L12 PtAu₃ (111) (space group Pm-3m, #221), 4.7 Å film by WC (remark: doubtful: the k-mesh, or the interpolation on it, may be too coarse) => electronic DOS in a window of about ±0.2 eV centered on the Fermi energy 0.559 states/eV per atom
ScGa3O6 (space group R3) by DFT-LDA (remark: doubtful: it includes the strain energy of another functional's geometry) => mixing enthalpy with respect to R-3 Sc₂O₃ and R-3 Ga₂O₃ 32.24 meV per atom
hexagonal Na₂ZnTaO₄ (space group P-6m2, #187) by DFT (r2SCAN) => a-axis length 3.517 angstrom, unit cell dimension c 10.25 angstrom
rhombohedral CdScInO₄ (11-20) (space group R3m, #160), 5.2 Å film by DFT (PBE) => conduction band minimum below the vacuum level 4.05 eV
trigonal Cd₄SeTe₃ (space group P3m1, #156), substitutional S impurity at the Te site (site 1 of 3), 1 in 12 by DFT (PBE) => a-axis length 4.582 angstrom, unit cell dimension c 14.98 angstrom, average nearest-neighbor distance at the 4-coordinate dopant site 2.629 angstrom, ΔV/V (per-atom volumes) -2.042 %
KC (space group Immm), (100) surface, 4.7 Å film by PBE+D3(BJ) => conduction band minimum below the vacuum level 0.88 eV
orthorhombic PtNiAl₂ (space group Pmn2₁, #31) by DFT (PBE) => atomic volume 14.0 Å3/atom
W4Ge3Si5 (space group Amm2), Mo substituting for W (next to 2 Ge and 8 Si), 25% Mo by DFT (PBE) => electronic DOS in a window of about ±0.4 eV centered on the Fermi energy 0.169 states/eV per atom
rhombohedral BiAsSe₂Te (space group R3m, #160), 2D slab, 2 layers by DFT-LDA => calculated band gap Eg 0.44 eV
monoclinic Be₄HfTi₃Si₄ (space group P2/m, #10), substitutional Ta impurity at the Ti site (site 3 of 3), 1 in 6 by DFT (PBE) => electronic DOS in a window of about ±0.4 eV centered on the Fermi energy 0.260 states/eV per atom
Sn2SSe3 (space group P3m1), P substituting for S, 1 in 4 by hybrid DFT (HSE06) (remark: doubtful: the step to a band edge, which was taken from another method's bands, may not hold here) => calculated gap between the highest occupied and lowest unoccupied levels 0.000 eV
trigonal SnNbS₄ (space group P3m1, #156) by DFT-LDA => electronic DOS in a window of about ±0.4 eV centered on the Fermi energy 0.331 states/eV per atom
orthorhombic Ag₂GeS₃ (010) (space group Cmc2₁, #36), 3.5 Å film by HSE06@PBE => conduction band minimum below the vacuum level 3.65 eV
cubic SrTiO3 (space group Pm-3m), La substituting for Sr, 1 in 8 by DFT (PBEsol) (remark: doubtful) => ΔE_sub -1.18 eV
orthorhombic TaNbCN (space group Pmm2, #25), substitutional O impurity at the C site (next to 2 Nb and 4 Ta), 1 in 8 by DFT (PBE) => electronic DOS in a window of about ±0.4 eV centered on the Fermi energy 0.442 states/eV per atom
CuPt-ordered InAlP2 (space group R3m), (11-20) surface, 6.0 Å film by PET-MAD-S 1.6+D3(BJ) (machine-learned potential) => surface energy per unit area 1.01 J m-2
cubic TlI (110), 14.9 Å film by DFT (r2SCAN) => ionization potential 5.74 eV [experimental value: TlI (Cmcm): ionisation energy = 5.6 eV (photoelectric emission)]
tetragonal MgSn₃O₄ (space group I4mm, #107), 2D slab, 2 layers by DFT-LDA (remark: doubtful) => ionization potential 5.39 eV
orthorhombic RuIn₂ (space group Fddd, #70), neutral In monovacancy, 24-atom cell by DFT (PBEsol) => electronic DOS in a window of about ±0.4 eV centered on the Fermi energy 0.757 states/eV per atom
MgV2O6 (space group C2/m), neutral O vacancy (2-fold site), 27-atom cell by DFT (PBEsol) => displacement d_max of the most displaced host atom 0.326 angstrom
orthorhombic NiZnAs₂Te₂ (100) (space group Pmn2₁, #31), 8.7 Å film by DFT (PBE) (remark: doubtful: it includes the strain energy of another functional's geometry) => surface energy per unit area 0.15 J m-2
rhombohedral PdAu (space group R-3m, #166), neutral Pd monovacancy, 32-atom cell, Pd-rich by PET-OMAD-S (machine-learned potential) => formation enthalpy 1.35 eV
orthorhombic FeCoB (space group Ima2, #46) by PET-OMat-S (machine-learned potential) (remark: without LO-TO splitting) => maximum zone-center phonon frequency (no LO-TO splitting) 532 cm^-1
hexagonal Zr₃O (space group P6₃22, #182), neutral native O interstitial, 24-atom cell, O-rich by MACE-MPA-0 (machine-learned potential) => formation enthalpy -5.14 eV